DFT results

rhombohedral Ga₃Mn₄Mg [R3̄m] was studied in r2SCAN meta-GGA, where its average DOS within approximately ±0.2 eV of the Fermi level equals 0.476 states/eV per atom, its spin polarization around the Fermi energy equals -43.36 % and its largest single-site spin moment (m_max) equals 3.660 μ_B.

hexagonal AlRu₃YP [P6̄m2] was studied in DFT (PBEsol) (remark: doubtful), where its average DOS within approximately ±0.2 eV of the Fermi level equals 0.888 states/eV per atom.

hexagonal Ni₅Li [P6̄2m] was studied in MS-PBEl, where its average DOS within approximately ±0.2 eV of the Fermi level equals 1.218 states/eV per atom, its spin polarization around the Fermi energy equals -73.97 % and its largest single-site spin moment (m_max) equals 0.670 μ_B.

tetragonal Ag₃AuBa₂Ge₄ [P4̄m2] (at 1.5 GPa) was studied in MS0, where its average DOS within approximately ±0.2 eV of the Fermi level equals 0.460 states/eV per atom.

tetragonal CuCoTi₂ [P4/mmm] (lattice parameters set to Ti₂CoAu values) was studied in v2-sregTM, where its average DOS within approximately ±0.2 eV of the Fermi level equals 1.281 states/eV per atom, its mean Fermi velocity ⟨v_F⟩ equals 2.255 10⁵ m/s, its spin polarization around the Fermi energy equals 23.10 % and its largest single-site spin moment (m_max) equals 1.200 μ_B.

tetragonal Al₄IrRh₃ [P4/mmm] (+2% equibiaxial strain in (110)) was studied in vdW-DF-cx, where its average DOS within approximately ±0.2 eV of the Fermi level equals 0.353 states/eV per atom.

monoclinic Hf₅LaN₄ [C2/m] was studied in TM, where its average DOS within approximately ±0.2 eV of the Fermi level equals 0.394 states/eV per atom.

Within DFT-LDA, CoCu5 [P2/m] is found to have an average DOS within approximately ±0.2 eV of the Fermi level of 0.553 states/eV per atom, a spin polarization around the Fermi energy of -37.40 % and a largest single-site spin moment (m_max) of 1.170 μ_B.